compound & symmetry & case & method & remark & result \\
\hline
Al & Fm-3m & Cd on Al's site at the intrinsic stacking fault on (111), relative to its site in the bulk & r²SCAN (VASP) & not checked against measurements & site energy (1.2 Å from the fault's middle, in hexagonal stacking) -0.018 eV; site energy (3.5 Å from the fault's middle, in cubic stacking) 0.028 eV; site energy (5.8 Å from the fault's middle, in cubic stacking) -0.003 eV; site energy (10.4 Å from the fault's middle, in cubic stacking) -0.002 eV \\
Ge & No. 194 & S substituting for Ge at the I3-type (T2) stacking fault on the (0001) plane, net charge 0, measured from its energy on the bulk site & PBEsol on rescaled r²SCAN geometries (VASP) & not checked against measurements; a lower structure may be missing & site energy (1.2 Å from the fault's middle, in hexagonal stacking) 0.103 eV; site energy (2.1 Å from the fault's middle, in cubic stacking) 0.047 eV \\
Cu & No. 225 & ruthenium impurity atom on the (100) facet, unreconstructed vicinal (9 -1 1) surface, steps along [011], terrace width 11.4 Å, one Ru per 7.6 Å of step length, relative to Ru substituting for a surface-layer Cu atom at the terrace center & DFT (PBEsol) & not checked against measurements & site energy (in place of a step-edge Cu atom) 0.14 eV; site energy (in place of a top-layer Cu atom at the step's foot) -0.48 eV; site energy (attached to the step as an adatom, with the extra Cu atom at the bulk's energy) 0.82 eV; site energy (as an adatom on the terrace, with the extra Cu atom at the bulk's energy) 1.48 eV \\
C & No. 227 & C-site Al at the (111) ISF, net charge -1, measured from its energy on the bulk site & HSE06 on r²SCAN geometries (VASP) & not checked against measurements & site energy (0.3 Å from the fault's middle, in hexagonal stacking) -0.594 eV; site energy (1.8 Å from the fault's middle, in hexagonal stacking) -0.196 eV \\
AlP & No. 216 & P-site Se at the (111) ISF, +1 charge state, referenced to the corresponding bulk site on the energetically favored side of the polar fault & PBEsol on rescaled r²SCAN geometries (VASP) & not checked against measurements; uncertain by about 0.005 eV from the potential step across the fault & site energy (0.4 Å from the fault's middle towards the anion face, in hexagonal stacking) 0.045 eV; site energy (2.8 Å from the fault's middle towards the cation face, in hexagonal stacking) 0.008 eV; site energy (5.9 Å from the fault's middle towards the cation face, in cubic stacking) -0.003 eV \\
CSi & No. 216 & C-site N at the (111) ISF, +1 charge state, referenced to the corresponding bulk site on the energetically favored side of the polar fault & HSE06 on r²SCAN geometries (VASP) & not checked against measurements; uncertain by about 0.01 eV from the potential step across the fault & site energy (0.3 Å from the fault's middle towards the anion face, in hexagonal stacking) 0.177 eV; site energy (2.2 Å from the fault's middle towards the cation face, in hexagonal stacking) 0.034 eV; site energy (4.7 Å from the fault's middle towards the cation face, in cubic stacking) -0.002 eV \\
GaAs & F-43m & As vacancy at the extrinsic stacking fault on (111), charge +1, relative to its site in the bulk on the polar fault's lower-energy side & r²SCAN (VASP) & not checked against measurements; uncertain by about 0.005 eV from the potential step across the fault & site energy (1.2 Å from the fault's middle towards the cation face, in cubic stacking) -0.032 eV; site energy (2.0 Å from the fault's middle towards the anion face, in hexagonal stacking) -0.043 eV; site energy (4.5 Å from the fault's middle towards the cation face, in hexagonal stacking) -0.039 eV; site energy (5.3 Å from the fault's middle towards the anion face, in cubic stacking) -0.041 eV; site energy (8.6 Å from the fault's middle towards the anion face, in cubic stacking) 0.000 eV \\
Ru & P63/mmc & solute Au on the (0001) surface, unreconstructed, with the B step (close-packed, with a triangular microfacet), on the vicinal (01-19) surface with terraces 10.5 Å wide on average, between A and B steps in turn, one Au per 8.1 Å of step, relative to Au in place of a top-layer Ru atom in the terrace's middle & r²SCAN+rVV10 on rescaled PBEsol geometries & not checked against measurements & site energy (in place of a step-edge Ru atom) -0.15 eV; site energy (in place of a top-layer Ru atom at the step's foot) 1.11 eV; site energy (attached to the step as an adatom, with the extra Ru atom at the bulk's energy) 0.04 eV; site energy (as an adatom on the terrace, with the extra Ru atom at the bulk's energy) 0.59 eV \\